Simulation summary

Mg2STe4Zn3 in R3m, (11-20) face, 6.4 Å film | DFT (LDA) | conduction band minimum below the vacuum level: 3.41 eV
Co5Ir4 in I4/mmm, (100) face, 7.7 Å film | r2SCAN+rVV10 | electronic density of states near the Fermi level (within about 0.2 eV): 1.126 states/eV per atom | spin polarization near the Fermi level: -28.33 % | largest atomic spin magnetic moment: 2.157 μB
SnZr2 in Pnma, neutral tin-on-zirconium antisite (Sn_Zr) (site 2 of 2), 24-atom cell, Zr-rich | PET-MAD-S 1.6 (machine-learned potential) | ΔEf: 2.34 eV
Cu2OTi3 in P4132, (001) face, 5.0 Å film | r2SCAN+rVV10 | surface energy γ: 2.48 J m⁻²
IrYb, (110)-oriented film, about 12 Å thick, with Co for the outermost Ir | HSE12 | total magnetic moment per atom: 0.48 μB/atom
C2KPdRb in P3m1 | DSH | computed maximum bandgap in the neighbourhood of the Fermi energy: 3.203 eV | computed HOMO-LUMO gap: 3.203 eV
Cr2GaSe8V2 in Imm2, neutral selenium monovacancy (v_Se) (next to 2 Cr and 1 V), 26-atom cell | DFT-PBEsol | electronic density of states near the Fermi level (within about 0.4 eV): 0.515 states/eV per atom | spin polarization near the Fermi level: -12.42 % | M_tot per cell: 11.99 μB | largest atomic spin magnetic moment: 2.863 μB
Al3NbRu6Ti2 in P-3m1 | PET-MAD-S 1.6 (machine-learned potential) | VRH shear modulus G: 108.8 GPa | Young's modulus (Voigt–Reuss–Hill average): 276.4 GPa | single-crystal elastic constant C11: 342.4 GPa | single-crystal elastic constant C12: 126.0 GPa | single-crystal elastic constant C13: 135.4 GPa | single-crystal elastic constant C33: 330.6 GPa
Ca2Pd6Sb3 in P-62m, (10-10) face, 6.6 Å film | DFT-PBEsol | surface energy γ: 0.90 J m⁻²
Zr3N4 in R-3m, (11-20) surface, 6.8 Å film | HISS | computed direct gap Eg,dir: 2.633 eV; vs expt.: bulk Zr3N4 (cubic (c-Zr3N4), I-43d): band gap = 1.6 eV
Ta2O5 in Pmmn, Si substituting for O (site 1 of 3), 10% Si | r2SCAN+rVV10 (remark: doubtful: the moment doesn't fit the electron count, so bands are partly filled on this k-mesh) | M_tot per cell: 0.857 μB | largest atomic spin magnetic moment: 0.200 μB
BCaIr in C2/m, (100) face, 10.4 Å film | DFT-PBEsol | surface energy γ: 1.96 J m⁻²
Eu3Cu2Zn2P4 in P-3m1, neutral P-on-Zn antisite, 33-atom cell | DFT-PBEsol | electronic density of states near the Fermi level (within about 0.4 eV): 1.781 states/eV per atom | spin polarization near the Fermi level: 92.41 % | M_tot per cell: 62.04 μB | largest atomic spin magnetic moment: 6.734 μB
Ti2MoGe6 in C222, (001) surface, 13.4 Å film | SevenNet-0 (machine-learned potential) | surface energy γ: 0.86 J m⁻²
CaZnSbH in P3m1 | LC-ωPBE | computed maximum bandgap in the neighbourhood of the Fermi energy: 5.496 eV | computed HOMO-LUMO gap: 5.496 eV
CoIrSi2Sr in I-4m2, substitutional manganese impurity at the cobalt site (Mn_Co), 1 in 5 | MACE-MPA-0 (machine-learned potential) | substitutional energy: 0.47 eV
4H-germanium carbide, neutral germanium-on-carbon antisite (Ge_C) (site 1 of 2), 32-atom cell, C-rich | DFT-r2SCAN | ΔEf: 2.71 eV
AlNbO4 in C2/c, (010) surface, 10.1 Å film | vdW-DF3-opt2 | conduction band minimum below the vacuum level: 4.39 eV
AuBr7Cs2 in I4/mmm, neutral bromine monovacancy (V_Br) (next to 1 Br), 30-atom cell, from the pure elements | DFT-r2SCAN | ΔEf: 1.27 eV
Hf2NbGa, (110) film, about 7 Å thick, with In for the outermost Ga | DFT-r2SCAN | workfunction: 4.59 eV
VNi2Zn in P4/mmm, Hg substituting for Zn, 1 in 8 | PET-OMat-S (machine-learned potential) | substitutional energy: 1.40 eV
Zr2PdSb3 in P-4m2 | r2SCAN-L | electronic density of states near the Fermi level (within about 0.4 eV): 0.509 states/eV per atom
AlGaN4Sc2 in C2/m | MACE-MPA-0 (machine-learned potential) | cell volume per atom: 10.3 Å3/atom
chalcopyrite cadmium silicon diarsenide, substitutional lead impurity at the cadmium site (Pb_Cd), 1 in 8 | DFT-HSE06 | computed HOMO-LUMO gap: 0.000 eV